First-principles data

Formula	Case	Functional	min. Wiberg BO for Zr–O(carboxyl)	Highest Wiberg bond index for coordination of the ligand's carboxyl oxygen to zirconium	Zr-N(ring) bond order (Wiberg)	Smallest WBI between Zr and coordinated OH⁻	Maximum Zr–OH Wiberg bond index	Lowest Wiberg index between zirconium and an aqua ligand
[Zr(C7H3NO4)(OH)2(H2O)2] dissolved in water	pentagonal bipyramidal, singlet, ligand bound by 2 carboxyl O and 1 ring N; ligand, in any protonation state: dipicolinate	ωB97M-V/SMD//B3LYP-D4 with no outer waters	0.43	0.46	0.36	0.80	0.93	0.28